Calculated properties

At the r2SCAN+rVV10 level, the reaction SiH3CH3(g) + H* → SiH2CH3* + H2(g) (exchange with a surface group; the two bonds swap partners) at a surface Ge atom on H-terminated Ge(111) (1.25 nm² cell) shows a r(Si-Ge), bond formed, in the product geometry of 2.38 angstrom.